Computed values

| Formula | Theory | Film–substrate separation [Å] |
|---|---|---|
| Zn (0001)/YF$_{3}$ (111) interface | r2SCAN+rVV10 | 2.31 |
| Sr(111) on Mo2C(101) (ζ-Fe2N structure) | r2SCAN+rVV10 | 2.15 |